| formula | symmetry | case | functional | result |
|---|---|---|---|---|
| BaThTe<sub>3</sub> | Pnma, orthorhombic | temperature: 900, bands: hse06, carriers: holes, doping: 19 | phonons at Γ and the response to a field (r²SCAN) | ε<sub>static</sub> as supplied to AMSET 17.2; effective POP energy 15 meV |
| SnGeO<sub>4</sub> | P2<sub>1</sub>/c, monoclinic | - | DD-r²SCANH with spin-orbit coupling | calculated bandgap 4.18 eV |